At the LAK on r2SCAN geometries level, an O atom (neighbours Ga at 1.82 Å (which has 4 O), Zn at 1.87 Å (4 O), Zn at 1.98 Å (4 O); 2.62 Å from the defect) at interstitial H (charge 0; as H on metal; nearest metals Zn at 1.8 Å, Zn at 1.8 Å, Zn at 3.4 Å, Zn at 3.4 Å and Ga at 3.5 Å) in reduced-density amorphous InGaZnO4 (ρ = 5.53 g cm⁻³) (remark: a learned potential made the glass; this form is never the stable one in HSE06) shows a local s spin magnetization inside the PAW sphere of 0.003 electrons and a p-orbital spin population in the atom's PAW sphere of 0.073 electrons.